First-principles data

Within DFT-r2SCAN, CsNbO3 (No. 160) is found to have a maximum zone-centre phonon frequency ω_max of the modelled cell of 844.2 cm⁻¹.